Calculations on Si-N bond scission by aqueous HF in Si(NH2)(OH)2-NHSiH3 (a model cluster for Si3N4) (with 3 extra explicit water molecules and 1 M etchant, via an associative route) with LC-ωPBE-D3(BJ)/SMD//B3LYP-D4 (remark: this method missed its lab check) yield a Gibbs free energy of the reactant complex relative to the separated reactants at 25 °C of -2.3 kJ mol⁻¹, a Gibbs energy of activation Δ‡G for TS1 measured from the isolated reactants (formation of the Si-F bond, 25 °C) of 18.7 kJ mol⁻¹, a ΔG of the first intermediate (adduct) vs. separated reactants at 25 °C of -43.9 kJ mol⁻¹, a relative Gibbs energy of the adduct INT2 (25 °C, separated reactants as zero) of 13.1 kJ mol⁻¹, a G_rel of the 3rd intermediate (adduct, T = 25 °C, zero at isolated reactants) of -7.9 kJ mol⁻¹ and a Gibbs free energy of the fourth transition state (Si-N bond cleavage) relative to the separated reactants at 25 °C of 3.3 kJ mol⁻¹.

Calculations on an O atom (in C5HF6O2, which has no bond to the surface; bonded to C; accepting an H bond from O; one of 2 alike) of reacted hexafluoroacetylacetone (enol) (split into C5HF6O2 (with no bond to the surface) and H (on O)) on (0001)-oriented α-Al2O3 with its surface hydroxylated to 15.3 bridging OH per nm² (coverage = 0.73/nm2) with PBEsol ΔSCF on r2SCAN+rVV10 geometries (remark: not checked against measurements; other products may be lower) yield a core-level O 1s binding-energy shift (relative to O bonded to C in gaseous Hhfac) of -3.07 eV.

Calculations on a Zn atom (bonded to 4 O; 2.77 Å from the defect) at an O vacancy (charge +2; the missing O was bonded to 1 In and 2 Ga; nearest metals Ga at 2.4 Å, Zn at 2.7 Å, Ga at 2.7 Å, In at 2.8 Å and Zn at 2.8 Å) in amorphous InGaZnO4 (cooled at 3 K/ps) with DFT (r2SCAN) (remark: such values missed their lab check; a learned potential made the glass) yield a C_Q (e²qQ/h) of ⁶⁷Zn of 24.3 MHz and an EFG tensor asymmetry of 0.65.

Calculations on a freestanding (-111)-oriented monoclinic Hf0.5Zr0.5O2 (P21/c) thin film with a thickness of 5 cation layers (cations ordered in alternating Hf and Zr planes, 4 HF per surface, in-plane cell area 44 Å²) with one-shot HSE06 on r2SCAN+rVV10 orbitals and geometries (remark: not checked against measurements; sensitive to the arrangement of H; the k-mesh can miss a band edge) yield an ionization energy (IE) on the side with the higher vacuum energy of 7.59 eV, a depth of the valence band maximum below the lower of the two surface vacuum levels of 7.49 eV, an electron affinity of the surface with the higher vacuum level of 1.99 eV, a depth of the conduction band minimum below the lower of the two surface vacuum levels of 1.89 eV and a calculated VBM–CBM gap (counting any surface states) of 5.6 eV.

Calculations on an H atom (of a hydroxyl; nearest O at 0.970 and 2.46 Å; its O has Zn at 1.98 Å (which has 4 O), In at 2.19 Å (5 O), In at 2.53 Å (6 O)) at interstitial H (charge +1; as a hydroxyl; nearest metals Zn at 2.3 Å, In at 2.6 Å, In at 2.8 Å, Ga at 2.8 Å and Zn at 3.3 Å) in amorphous In-Ga-Zn-O (In:Ga:Zn = 1:1:2) with LAK on r2SCAN geometries (remark: such values missed their lab check, which had only other elements; a learned potential made the glass) yield a ²H quadrupole coupling constant C_Q of 0.291 MHz and an EFG tensor asymmetry of 0.03.

Calculations on the reaction AsO(OH)(g) + e⁻ → AsO⁺(g) + OH⁻(g) + e⁻ with ωB97M-V//ωB97X-D3(BJ) (remark: not checked against measurements) yield a thermodynamic threshold (T = 0 K) of 10.56 eV.

Calculations on 6-atom Al nanocluster on adsorbate-free beta-Mo2N(001) (most stable structure located, not reacted with the substrate) with RPBE (remark: the same calculation in r2SCAN+rVV10 missed its lab check) yield an Eb/n relative to isolated adatoms (positive = attractive) of 0.22 eV, a single-atom removal energy, referenced to an isolated adatom on the surface of 0.20 eV, an energy per metal atom referenced to the bulk phase of the metal of -0.28 eV, a per-atom atomization energy of the supported cluster, to free atoms and the bare surface of 3.44 eV, a fragmentation energy, N → 4 + 2 atoms, both fragments adsorbed of 0.38 eV and a fragmentation energy, N → 3 + 3 atoms, both fragments adsorbed of 0.21 eV.

With r2SCAN-D4/SMD//B3LYP-D4 with 12 explicit outer waters, we obtain for the aqueous equilibrium [In(C2H8N2)(H2O)4]³⁺ + C2H8N2 ⇌ [In(C2H8N2)2(H2O)2]³⁺ + 2 H2O (ligand, in any protonation state: ethylenediamine) (remark: the same calculation in ωB97M-V/SMD missed its lab check; the method's mean absolute error on like measurements is 1.9 log units; a structure keeps a stray imaginary mode) a log10 of the stability constant at 25 °C of 9.1.

Calculations on Laves phase Bi2Rb (at the r2SCAN equilibrium geometry) with DFT (PBEsol) (remark: without dispersion, so weakly bound layers or chains may lie too far apart) yield an average Fermi velocity of 11.1 ×10⁵ m/s.

With HSE06 on r2SCAN geometries, we obtain for an H on metal at an O vacancy holding one H (charge -1; with two electrons trapped on metals) in amorphous In-Ga-Zn-O (In:Ga:Zn = 2:1:3) (remark: such values missed their lab check, which had only other elements; a learned potential made the glass; some sites may ionize in a larger cell; some sites include a lasting rearrangement of the glass; most sites are probably less stable than at charge +1) a ²H C_Q magnitude (mean of 6 sites) of 0.066 MHz, a ²H nuclear quadrupole coupling constant C_Q (absolute value, minimum over 6 sites) of 0.054 MHz, a ²H C_Q magnitude (max. of 6 sites) of 0.078 MHz and a 1σ variation over 6 sites in the unsigned ²H NMR quadrupolar coupling C_Q of 0.008 MHz.

With scalar-relativistic r2SCAN, we obtain for a two-atom system of uncharged In and Pt in free space (best candidate found for the electronic ground state) an energy of the HOMO with the atoms 1.5 Å apart of -4.33 eV, an energy of the HOMO with the atoms 1.6 Å apart of -4.59 eV, an energy of the HOMO with the atoms 1.8 Å apart of -4.88 eV, an energy of the HOMO with the atoms 2 Å apart of -5.03 eV and an energy of the HOMO with the atoms 2.2 Å apart of -4.83 eV.

With r2SCAN-D4//ωB97X-D3(BJ), we obtain for the gas-phase dissociative electron attachment e⁻ + SnCl3(OSiMe3) → SnCl3 + OSiMe3⁻ (remark: not checked against measurements) a thermodynamic threshold (T = 0 K) of 0.85 eV.

With LAK + Boltzmann transport with a constant relaxation time, we obtain for HfP2 (Pnma) (r2SCAN structure, axes b < a < c) (remark: the same calculation in r2SCAN missed its lab check on Hall coefficients for a constant mean free path; the mean Hall coefficient's sign depends on the scattering that is assumed; so anisotropic that a polycrystal's value can lie far from the mean) an initial slope dρ_H/dB of the ordinary Hall resistivity for B ∥ a at 295 K (negative if electron-like) of 36.0 ×10⁻¹⁰ m³/C, an ordinary Hall effect (OHE) coefficient in a weak b-axis magnetic field at 295 K (negative for electrons) of -21.3 ×10⁻¹⁰ m³/C, an initial slope dρ_H/dB of the ordinary Hall resistivity at 295 K for B ∥ c (negative if electron-like) of 12.1 ×10⁻¹⁰ m³/C and a 295 K ordinary Hall coeff. (low field, avg. over directions, − for electrons, + for holes) of 8.94 ×10⁻¹⁰ m³/C.

With binary-encounter-Bethe (BEB) theory on Hartree-Fock orbitals with an ωB97M-V threshold, we obtain for gaseous ZrH2F (name: fluorodihydridozirconium) (remark: not checked against measurements; Hartree-Fock's electronic state may differ from DFT's) a total electron impact ionisation cross-section at 50 eV of 6.20 Å², a total electron impact ionisation cross-section at 70 eV of 6.48 Å², a total electron impact ionisation cross-section at 100 eV of 6.31 Å², a total electron impact ionisation cross-section at 200 eV of 5.09 Å², a total electron impact ionisation cross-section at 500 eV of 3.06 Å² and a total electron impact ionisation cross-section at 1000 eV of 1.88 Å².

Calculations on a two-atom system of uncharged Cs and W in free space (best candidate found for the electronic ground state) with scalar-relativistic r2SCAN yield an energy gap between the two lowest electronic configurations found at 0.4 Å of 0.23 eV, an energy gap between the two lowest electronic configurations found at 0.5 Å of 0.75 eV, an energy gap between the two lowest electronic configurations found at 0.7 Å of 0.70 eV, an energy gap between the two lowest electronic configurations found at 1.2 Å of 0.36 eV, an energy gap between the two lowest electronic configurations found at 1.3 Å of 0.10 eV and an energy gap between the two lowest electronic configurations found at 1.4 Å of 0.68 eV.

With r2SCAN-D4/SMD//B3LYP-D4, we obtain for the reaction of Ga(OH)F(H2O)–OGa(OH)2(H2O) (model compound for Ga2O3) with HF and the H3O⁺ ion that cleaves the Ga–O linkage in water (with 3 extra waters treated explicitly, 1 mol L⁻¹ preassembled etchant, metal first coordinates the incoming group) (remark: this method missed its lab check; the change with temperature is unreliable; the metal has fewer neighbors than in many solids, so may react far more easily than its film; the metal may hold too few waters; ωB97M-V's barriers on metals are below measured ones; forms with a further bridge, which can be much lower, were left out) a decadic logarithm of the Eyring–Polanyi rate per bond in s⁻¹ at 80 °C with the pre-formed etchant complex at 1 mol dm⁻³ of 7.1.